crystal	system	theory	remark	segregation energy from a substitutional site in bulk Mo (negative if bound) (most stable site) [eV]
Cu at the Σ3 (110) twist grain boundary in bcc Mo	one solute atom per 0.84 nm²	r²SCAN	this method missed its lab check	-0.29